DFT results

[r2SCAN with HSE06 band edges] Hg2ZnS3 (space group Cmc21), Li substituting for Zn, growth conditions giving the lowest defect formation energy: formation energy with Fermi level in mid gap = 0.38 eV
[r2SCAN with HSE06 band edges] ordered Sn0.5Ge0.5O2 (space group Cmmm), Ge antisite on the Sn site, growth conditions giving the lowest defect formation energy: formation energy with Fermi level in mid gap = -0.10 eV